Computed values

- Si₂H₆* dissociation to SiH₃SiH₂* and H* on the Ni/Si-terminated NiSi(111) surface at a preadsorbed CH₂CHCH₂ coverage of 1.7 nm⁻², cell cross-section 1.16 nm^2: rev-vdW-DF2 (remark: not checked against measurements; an adsorbed state may be short-lived; it may split as it lands) reaction energy relative to isolated adsorbed species, without coadsorbate interactions -1.21 eV
- otherwise H-terminated Ge(001)-(2×1), reaction C(CH3)3* → H* + CH2C(CH3)2(g) (β-hydride elimination; the group's β H atom goes to the Ge atom that bore the alkyl) at the two atoms of one dimer (Ge-C(CH3)3 and Ge-H), periodic surface cell, 2.56 nm²: rev-vdW-DF2//r²SCAN+rVV10 (remark: not checked against measurements) energy of reaction to the separated products 1.26 eV
- reaction MoCp(NO)* → Mo(Cp)* + NO* on Mo(111): rev-vdW-DF2 (remark: this method puts whole depositions too far uphill) reaction energy relative to isolated adsorbed species, without coadsorbate interactions -0.72 eV
- splitting of AlH(CH₃)₂* into AlH(CH₃)* and CH₃* on the aluminum-terminated (110) face of Al₃Ta already carrying 8.6 adsorbed chlorine atoms per square nanometer, cell cross-section 1.4 nm^2: r²SCAN+rVV10//rev-vdW-DF2 (remark: this method puts whole depositions too far uphill; the surface itself rearranges; the layer rearranges into a lower form than its reference; an adsorbed state may be short-lived; the layer has a lower arrangement that the search missed; may include a further rebuilding of the surface) reaction energy relative to isolated adsorbed species, without coadsorbate interactions 0.64 eV